DFT results

formula; system; theory; remark; A_iso(¹³⁹La) [MHz]; anisotropic ¹³⁹La hyperfine coupling constant b (A∥ = a + 2b) [MHz]
hexagonal lanthanum oxide; copper-for-lanthanum substitution, charge -1, spin 1/2, about Cs symmetry, nucleus: La with 7 O at 2.33 to 2.95 Å, 4.01 Å from the atom with the most spin; HSE06; "hardly checked against measurements for such a metal; the isotropic part lacks core polarization"; 5.46; 1.78